First-principles data

Compound; System; Theory; Remark; Result
amorphous indium gallium zinc oxide with an atomic ratio of In:Ga:Zn = 2:1:1; "O atom (bonded to 2 In and 1 Ga; 2.26 Å from the defect) at an O vacancy holding two H (charge +2; as one H on metal and a hydroxyl; the missing O was bonded to 4 In; nearest metals In at 2.0 Å, In at 2.3 Å, In at 2.4 Å, In at 2.7 Å and In at 3.6 Å)"; LAK on r2SCAN geometries; "such values missed their lab check; a learned potential made the glass"; nuclear quadrupole coupling constant C_Q of ¹⁷O 4.54 MHz
alpha-gallium(III) nitride; potassium substituting for gallium, in the q = -2 charge state; PBEsol (partly with r2SCAN force constants) + T-matrix; "not checked against measurements; the defect's scattering is probably a little low; a weak resonance can come from the cell's size"; frequency of resonant phonon scattering 2.6 THz
amorphous Al2O3 surface bearing 7.2 OH groups per nm²; reaction B2H6 → B2H6* (in which its B-H bond parts), surface cell area 1.11 nm²; optB88-vdW//r2SCAN+rVV10; "r2SCAN+rVV10 missed its lab check on barriers; one patch of a glass that a learned potential made; the slab has a lower form"; apparent activation energy relative to the separated reactants -0.13 eV
organosilica glass (SiCOH) with equimolar CH3 and Si (model composition Si22C22O33H66); reaction Si-CH3 + HF → Si-F + CH4 of one molecule with one Si-CH3 bond, at one 1.85 Å bond picked for a low product, with the attacked Si bonded to 3 O and 1 C, and the leaving C to 3 H and 1 Si at angles of 110°, 110° and 113° to the bond, with the molecule beside it, before it reacts; r2SCAN+rVV10; the glass is a bond-switching model; "interatomic distance from the attacked Si center to the leaving-group C 1.84 Å; d(Si–F) between the attacked atom and the F from the molecule 3.32 Å; distance d(F–H) between the molecule's F and the H being transferred 0.96 Å; d(C_leaving–H_transferred) 3.19 Å"